DFT results

* NiAs-type PtSn (space group P63/mmc): r2SCAN (remark: without LO-TO splitting) ω_max(Γ) 187 cm-1
* Sc5InN6 (space group P2/m): PET-MAD-S 1.6 (machine-learned potential) (remark: without LO-TO splitting) ω_max(Γ) 655 cm-1
* ordered InSb0.75P0.25 (space group P-43m), ε_[110] = +0.75%, uniaxial: MACE-MPA-0+D3(BJ) (machine-learned potential) (remark: without LO-TO splitting) ω_max(Γ) 287 cm-1
* TiSiC2 (space group R3m): PBEsol (remark: without LO-TO splitting) ω_max(Γ) 753 cm-1